With MACE-MPA-0 (machine-learned potential), we obtain for a neutral O interstitial in In6P4AsSb (C2) (36-atom cell, from the pure elements) a formation energy of -1.65 eV.
With GGA-PBEsol, we obtain for Ge11C (C2) an elastic Debye temperature of 332.9 K.
Calculations on the (100) face of Cs<sub>2</sub>AuH<sub>5</sub> (I4mm) (12.4 Å thin film) with TASK yield an ionization energy of 3.00 eV.
Calculations on Cs2Po5 (C2/m) with r²SCAN yield a shortest distance between two atoms of 3.079 Å.
Calculations on the (10-10) face of PtCu<sub>4</sub>Ga (P-3m1) (14.4 Å thin film) with SG4 yield a work function of 4.73 eV.
With GGA-PBEsol, we obtain for a neutral missing Ba atom in Ba<sub>2</sub>Pt<sub>6</sub>BSb (R-3m) (30-site supercell, all Δμ = 0 relative to the elemental phases) (remark: doubtful: it relaxed to a cell whose proportions differ from the given one's by over 8%) a formation energy of 3.79 eV.
With HSE, we obtain for the (101) face of Ra<sub>2</sub>TeH<sub>2</sub> (I4/mmm) (12.7 Å thin film) a calculated smallest direct gap of 2.157 eV.
Calculations on the (10-10) face of Ru<sub>5</sub>Rh (R32) (8.1 Å thin film) with r²SCAN yield a work function of 4.42 eV.
With GGA-PBEsol, we obtain for the (010) face of MoBiO<sub>4</sub> (Pnc2) (8.1 Å thin film) a calculated band gap of 0.00 eV.
With r²SCAN, we obtain for Cr on the Fe site (site 3 of 3) in ScFe<sub>12</sub> (I4/mmm) (1 of 24 replaced) (remark: doubtful) a density of states within about 0.4 eV of the Fermi level of 0.590 states/eV per atom, a spin polarisation near the Fermi level of -27.14 %, a net spin moment of the cell of 51.32 μB and a largest spin moment on one atom of 2.880 μB.
Calculations on Ca on the In site in chalcopyrite CuInTe<sub>2</sub> (1 of 8 replaced) with HSE yield a calculated widest gap near the Fermi level of 0.998 eV and a calculated gap between filled and empty levels of 0.000 eV. Experimentally, undoped CuInTe2 (chalcopyrite, I-42d) has a band gap of 1.01 eV.
Calculations on Ge on the B site in Ca<sub>3</sub>BSbO<sub>3</sub> (P6<sub>3</sub>/mmc) (1 of 6 replaced) with r2SCAN+D3(BJ)-ATM yield a substitution energy of 4.23 eV.
Calculations on a (001)-cut slab of AgBS<sub>2</sub> (film thickness ~9 Å, plane indexed on the ordered lattice, Se replacing the outermost S atoms) with GGA-PBEsol yield an electron affinity of 4.22 eV.
With GGA-PBEsol, we obtain for a (110)-cut slab of TiPt<sub>2</sub>Al (slab thickness of about 8 Å) a density of states within about 0.2 eV of the Fermi level of 0.901 states/eV per atom.
Calculations on a neutral missing Se atom (site 1 of 9) in Ta<sub>2</sub>Sn<sub>3</sub>SSe<sub>9</sub> (P1) (30 atoms/cell) with rVV10 yield a density of states within about 0.4 eV of the Fermi level of 0.308 states/eV per atom.
With GGA-PBEsol, we obtain for ZrCoSi<sub>3</sub> (Cmmm) a lowest optical phonon at the zone centre (negative if imaginary) of 98.89 cm⁻¹.